Calculated properties

* trigonal Be2 Mg1 N2 [P-3m1], neutral vacant Mg site (Va(Mg)), cell size N_atoms = 45: PBEsol+D3(BJ) highest spin magnetic moment among all atomic sites 0.000 Bohr magnetons
* tetragonal Bi6 Ca1 La1 [P4/mmm], Bi-site In (In(Bi)) (next to 8 Bi and 4 Ca), 1-in-24 replacement: PET-OMat-S (machine-learned potential) substitution energy E_sub -0.05 eV
* rhombohedral Pt1 Te1 [R-3m], Pt-site Zn (Zn(Pt)), 1-in-14 replacement: rVV10 substitution energy E_sub 0.73 eV
* orthorhombic C1 W2 [Pbcn], C-site P (P(C)), 25% P substitution: r2SCAN meta-GGA unit-cell edge length a 4.759 Å, unit cell dimension b 6.231 Å, unit-cell edge length c 5.438 Å, average bond length at the dopant site (6 nearest neighbors) 2.337 Å, ΔV_atom/V_atom 7.995 %
* hexagonal Au1 Cu5 [P-62m], neutral vacant Cu site (Va(Cu)) (next to 2 Au and 10 Cu), cell size N_atoms = 36: N12 mean density of states in a window of roughly ±0.4 eV centred on E_F 0.287 states/eV per atom
* orthorhombic Ge6 Mo1 Zr2 [C222], neutral vacant Mo site (Va(Mo)), cell size N_atoms = 36: r2SCAN meta-GGA mean density of states in a window of roughly ±0.4 eV centred on E_F 0.346 states/eV per atom
* Mg2C3 [P21/c], Cl substituting for C (2-fold site), 1 in 18: SCAN computed energy separation between the highest filled and lowest empty states 0.631 eV
* Br6 Mn2 Pb1, sheet: DFT (PBEsol) conduction band minimum below the vacuum level 4.29 eV
* CaIrB [C2/m]: PET-OMAD-S (machine-learned potential) (remark: doubtful) min. optical phonon freq. at Γ (imag. as negative) 53.70 cm-1
* tetragonal Co1 Gd1 Si3 (100) [I4mm], 8.1-Å-thick slab: DFT (PBEsol) mean density of states in a window of roughly ±0.2 eV centred on E_F 0.508 states/eV per atom, spin polarisation of the electronic states near the Fermi level -1.37 %, highest spin magnetic moment among all atomic sites 6.940 Bohr magnetons
* tetragonal Ag1 La1 Mo1 O8 W1 [I-4]: HSE12s (remark: doubtful: it includes the strain energy of another functional's geometry) ΔE_mix vs. I-4 LaAgMo2O8 and I-4 LaAgW2O8 -1.565 meV atom⁻¹
* monoclinic Ge3 Te4 (110) [C2/m], 11.4-Å-thick slab: r²SCAN+SOC (remark: doubtful: it includes the strain energy of another functional's geometry) E_surf 0.17 J/m2
* orthorhombic Mo2 Si8 V1 W1 [Cmm2]: r²SCAN+rVV10+SOC computed band gap E_g 0.00 eV
* cubic In1 Ni1 Sb1 (110) [F-43m], 10.9-Å-thick slab: SG4 mean density of states in a window of roughly ±0.2 eV centred on E_F 0.415 states/eV per atom
* hexagonal B1 Rh6 Sn4 [P6_3/mmc], neutral vacant Sn site (Va(Sn)) (site 1 of 3), cell size N_atoms = 44: r2SCAN meta-GGA average outward displacement of the defect's nearest neighbors 0.049 Å, maximum host-atom displacement 0.143 Å
* tetragonal Ir1 Pd1 Sn1 Zn1 [I-4m2]: r²SCAN+SOC computed band gap E_g 0.00 eV